First-principles data

- Lu2HgS4 [Fd-3m]: r2SCAN nearest neighbours (Hg–S) 2.57 Å, nearest neighbours (Lu–S) 2.68 Å
- Sc₅PTe₅ [C2/m]: HSE06 computed band gap 0.00 eV
- Tl3B3S10 [P-1]: r2SCAN gap slope with pressure 3.0 meV/GPa, computed gap slope with log volume -0.06 eV, computed least direct gap slope with log volume 0.26 eV, hydrostatic bulk modulus 19.1 GPa
- rubidium americium oxide RbAmO₂ [P6₃/mmc]: r2SCAN colour CIELAB (L*) 46, colour CIELAB (a*) -2, colour CIELAB (b*) 2, colour CIELAB (C*) 3
- lanthanum tin selenide La₂SnSe₄ [C2/m], 119Sn Mössbauer spectroscopy: r2SCAN+rVV10 isomer shift against CaSnO3 or SnO2 (Sn) 3.92 mm/s, quadrupole splitting (Sn) 0.38 mm/s, field gradient Vzz (Sn) -4.63 ×10²¹ V/m², field gradient's asymmetry (Sn) 0.07
- BaMgIn [C2/m]: r2SCAN volume 33.8 Å³/atom
- intermetallic Nb₃Rh₂Pt₃ [Pmmm]: r2SCAN volume 15.6 Å³/atom
- C₂H₇AgN₆O [P2₁/c]: r2SCAN+rVV10 energy above hull 274 meV/atom, cohesive energy 4.01 eV/atom, density 2.64 g/cm³
- HfZrNi4 [F-43m]: r2SCAN field gradient Vzz (Hf) 0.00 ×10²¹ V/m², field gradient Vzz (Zr) 0.00 ×10²¹ V/m², field gradient Vzz (Ni) -2.04 ×10²¹ V/m², field gradient's asymmetry (Ni) 0.00, quadrupole coupling size (Ni) 7.99 MHz, highest NQR line (Ni) 3.99 MHz
- rubidium calcium titanium bromide RbCaTiBr₆ [C2/c]: r2SCAN+U+rVV10 magnetic moment 0.11 μB/atom
- rubidium gallium protactinium bromide RbGaPaBr₆ [P3̄1c]: r2SCAN+rVV10 distance to the next valence band of its spin 0.00 eV, distance to the valence top of the other spin 1.44 eV
- Ag4AuF5 [Immm]: r2SCAN nearest neighbours (Ag–F) 2.09 Å, nearest neighbours (Ag–Au) 2.64 Å
- thorium nickel phosphide ThNi₂P₂ [P4/nmm]: r2SCAN mean Bader charge (Th) 1.90 e, mean Bader charge (Ni) -0.12 e, mean Bader charge (P) -0.83 e
- intermetallic Ru₃GaAl₂ [Cmmm]: r2SCAN volume 13.3 Å³/atom
- barium rhodium boride Ba₃Rh₇B₂ [R3̄m]: r2SCAN absorption of a small sphere in water (400 to 700 nm) 19 μm²/μm³, absorption of a small sphere in water (700 to 1350 nm) 5.3 μm²/μm³
- copper chromium hafnium sulfide CuCrHfS₄ [P2]: HSE06 computed band gap 1.58 eV
- CsFePO4·6H2O [P1]: r2SCAN+U mean Bader charge (Cs) 0.91 e, mean Bader charge (Fe) 1.56 e, mean Bader charge (H) 0.65 e, mean Bader charge (P) 3.86 e, mean Bader charge (O) -1.41 e
- intermetallic Ti₃FeCo₂ [P4/mmm]: r2SCAN states at the Fermi level 0.48 per eV per atom
- thallium mercury platinum bromide Tl₂HgPtBr₆ [Fm3̄m]: r2SCAN+rVV10 formation energy -0.57 eV/atom
- sodium thallium palladium fluoride NaTlPdF₆ [P4₂nm]: r2SCAN shifted to the HSE06 gap onset of direct absorption at 1 per μm 3.51 eV, computed onset above band gap 0.23 eV, onset of direct absorption at 10 per μm 3.60 eV, direct absorption at 589 nm 0.00 per μm, efficiency of an ideal solar cell 0.5 μm thick by direct absorption 1.4 %
- intermetallic Ca₂LaAl₉ [R3̄m]: r2SCAN formation energy -0.34 eV/atom
- RhPt2Cu [Cmmm]: r2SCAN states at the Fermi level per eV per atom of its element (Rh 4d) 1.23, states at the Fermi level per eV per atom of its element (Pt 5d) 0.70, states at the Fermi level per eV per atom of its element (Cu 3d) 0.32
- intermetallic CaLaPd₄Ga₂ [P6̄m2]: r2SCAN electrons per atom (filled shells, Ga 4s) 1.3, band centre from the Fermi level (filled shells, Ga 4s) -6.70 eV, electrons per atom (filled shells, Ga 4p) 2.2, band centre from the Fermi level (filled shells, Ga 4p) -2.87 eV
- intermetallic Co₃Cu₂Ga₈ [Cmmm]: r2SCAN formation energy -0.13 eV/atom